First-principles data

formula; symmetry; theory; remark; result
Ga2Sc4N; I4/mmm; DFT (PBEsol); without LO-TO splitting; highest zone-center phonon 566 cm⁻¹
Al2CTe; P-4m2; DFT (PBEsol); -; elastic Debye temperature 388.7 K
GaCdAsS; R3m; DD-RSH-CAM; -; calculated smallest direct gap 1.541 eV
Al2In5As5Sb2; R3m; r2SCAN meta-GGA; -; "lattice constant a 4.329 Å; lattice constant c 74.25 Å; density 5.152 g/cm³; mean distance to the nearest neighbour 2.593 Å"
Sn2Sc6SiTe3; C2/m; r2SCAN meta-GGA; -; density of states within about 0.4 eV of the Fermi level 0.241 states/eV per atom
PtV2Si2; Immm; r2SCAN+rVV10; -; formation energy -0.5 eV per atom
Cu3IrMg4; P4/mmm; DFT (PBEsol); -; formation energy -0.1 eV per atom
IrAuO2; P63/mmc; N12; -; lowest optical phonon at the zone centre (negative if imaginary) 47.89 cm⁻¹